Computed values

Compound & Space group & Case & Method & F vacancy migration barrier along the lowest-energy path (machine-learning potential) [eV] \\
\hline
Na$_2$NbF$_6$ (sodium niobium fluoride) & #162 & ion: F, by: vacancy, directions: 1 & a learned potential (on structures that it relaxed and DFT didn't) & 0.02 \\